SevenNet-0 (machine-learned potential) gives hafnium zirconium titanium oxide (Hf₆ZrTiO₁₆) (No. 38) a volume per atom of 11.2 Å^3/atom.